Simulation summary

r²SCAN+U run on NiCoTe2O6 in C2, #5, 300 K finished: median group velocity of heat-carrying phonons along the direction of lowest thermal conductivity = 1.5 km/s, median lifetime of phonons carrying heat along the worst-conducting direction = 9.4 ps
r²SCAN+rVV10 run on Pt2KSe3 in R-3m, #166, 300 K finished: median group velocity of heat-carrying phonons along the direction of lowest thermal conductivity = 0.79 km/s, median lifetime of phonons carrying heat along the worst-conducting direction = 38 ps
r2SCAN meta-GGA run on PdAg2O2 in Immm, #71, 300 K finished: median group velocity of heat-carrying phonons along the direction of lowest thermal conductivity = 1.1 km/s, median lifetime of phonons carrying heat along the worst-conducting direction = 2.8 ps
r2SCAN meta-GGA run on Al2PbS4 in Cccm, #66, 300 K finished: median group velocity of heat-carrying phonons along the direction of highest thermal conductivity = 3.1 km/s, median phonon lifetime (heat-carrying modes, κ_max direction) = 1.4 ps